Simulation summary

Compound; Symmetry; Case; Theory; Hole effective mass (harmonic mean over directions) [m₀]
LiNbO3-type magnesium metasilicate; -; (0001) plane strained biaxially by +1.2%; RPBE; 1.892
BaAl2ZrO6 (barium aluminum zirconium oxide); Imm2; -; DFT (PBEsol); 1.167